| Compound | Symmetry | Case | Functional | Transition level above valence band (+1/0) [eV] | Transition level below conduction band (+1/0) [eV] |
|---|---|---|---|---|---|
| Ag2InGaSe4 | I-4 | Si-on-Ga substitution | HSE06 | 1.17 | 0.01 |